{"formula": "Sn-for-Zr substitution in amorphous Ru50Zr50", "case": "arithmetic mean over sites", "xc": "PBEsol on r2SCAN geometries", "remark": "the same calculation in r2SCAN missed its lab check; a learned potential made the glass; only 1 site gave a value; sites were chosen for an easy hop of the host's atom", "relative activation energy for vacancy hopping vs Zr (barrier difference less binding) [eV]": -0.18}